Computed values

Calculations on CrMoV₂ in Fm3̄m (-0.75% uniaxial strain parallel to [110]) with HSE06 hybrid DFT yield a density of states N(E) averaged over approximately E_F ± 0.2 eV of 0.653 states/eV per atom and a mean Fermi speed of 6.248 10⁵ m/s. Calculations on La2ZrScGe2 in Immm (at 8 GPa) with optB88-vdW yield a density of states N(E) averaged over approximately E_F ± 0.2 eV of 1.243 states/eV per atom. Calculations on MnCa₃C₄ in C2/m with PBEsol+SOC yield a density of states N(E) averaged over approximately E_F ± 0.2 eV of 0.424 states/eV per atom, a maximum local spin moment of 2.443 μB and a largest magnitude of the atomic orbital moment μ_L of 0.023 μB. Calculations on La2Cu2GeSi in P4mm (on the lattice of La2Ru2GeSi) with r2SCAN meta-GGA yield a density of states N(E) averaged over approximately E_F ± 0.2 eV of 0.449 states/eV per atom, an intraband plasma frequency ω_p (isotropic average) of 2.333 eV, an unscreened plasma energy in the basal plane of 2.742 eV, an intraband plasma energy for polarisation parallel to the c axis of 1.134 eV, a product of resistivity and electron mean free path, averaged over directions of 44.43 10⁻¹⁶ Ω m² and a resistivity–mean free path product in the basal plane of 33.63 10⁻¹⁶ Ω m². Calculations on Y2ScSi6 in P6/mmm with optB88-vdW (remark: doubtful) yield a density of states N(E) averaged over approximately E_F ± 0.2 eV of 0.580 states/eV per atom. With HSE12s, we obtain for In₂Pt₃Ti in P4/mmm (at the lattice parameters of TiRh₃In₂) a density of states N(E) averaged over approximately E_F ± 0.2 eV of 0.345 states/eV per atom. With WC, we obtain for Al₂Ti in P2/m a density of states N(E) averaged over approximately E_F ± 0.2 eV of 0.574 states/eV per atom. With HSE06 hybrid DFT, we obtain for Nb₂SiP in P4mm a density of states N(E) averaged over approximately E_F ± 0.2 eV of 0.379 states/eV per atom and a mean Fermi speed of 5.294 10⁵ m/s. Calculations on In2GaAs2Sb in P3m1 (+1.6% uniaxial strain along [0001], other dimensions held) with DFT (PBEsol) yield a density of states N(E) averaged over approximately E_F ± 0.2 eV of 0.076 states/eV per atom, a strain energy of 2.336 meV/atom and a uniaxial stress (+ tensile, − compressive) of 1.613 GPa. Calculations on ZnSr in Cmcm (at the lattice parameters of SrAl) with HSE06 hybrid DFT yield a density of states N(E) averaged over approximately E_F ± 0.2 eV of 0.735 states/eV per atom and a mean Fermi speed of 4.817 10⁵ m/s. Calculations on LaSrMg4 in F-43m with DFT (PBEsol) yield a density of states N(E) averaged over approximately E_F ± 0.2 eV of 0.755 states/eV per atom, a G_VRH of 19.74 GPa, a Young's modulus (Voigt–Reuss–Hill average) of 49.23 GPa, an elastic stiffness coefficient c11 of 53.36 GPa, an elastic stiffness coefficient c12 of 22.00 GPa and an elastic stiffness coefficient c44 of 23.02 GPa. Calculations on W₂AlTa in Fm3̄m with rMS-RPBEl yield a density of states N(E) averaged over approximately E_F ± 0.2 eV of 0.933 states/eV per atom and a mean Fermi speed of 4.320 10⁵ m/s. Calculations on anti-ThCr2Si2-type BiGd₂O₂ with DFT-LDA yield a density of states N(E) averaged over approximately E_F ± 0.2 eV of 0.147 states/eV per atom, a spin polarisation in the vicinity of the Fermi level of -14.49 % and a maximum local spin moment of 6.856 μB. With r2SCAN meta-GGA, we obtain for hexagonal palladium monotelluride (+1% biaxial (0001) strain at constant perpendicular cell length) a density of states N(E) averaged over approximately E_F ± 0.2 eV of 0.524 states/eV per atom, a mean Fermi speed of 5.758 10⁵ m/s, a strain energy of 3.162 meV/atom and an average in-plane stress (σ_xx + σ_yy)/2 (tensile > 0) of 2.284 GPa. Calculations on Hf2CN in Pmma with rev-vdW-DF2 yield a density of states N(E) averaged over approximately E_F ± 0.2 eV of 0.366 states/eV per atom. With DFT-LDA, we obtain for Zr₃S₃Se₂Te in Cm a density of states N(E) averaged over approximately E_F ± 0.2 eV of 0.115 states/eV per atom.